rutile tin(IV) oxide (P4_2/mnm) ([001] axis strained uniaxially by -1%) was studied in AM05, where its energy difference ΔE with respect to the unstrained lattice equals 1.137 meV per atom and its σ (uniaxial, tension positive) equals -2.909 GPa.